We ran DFT-HSE06 on CsRbNbCl6 (cesium rubidium niobium chloride) (space group P-31c, #163) and found that its calculated electronic band gap is 1.63 eV.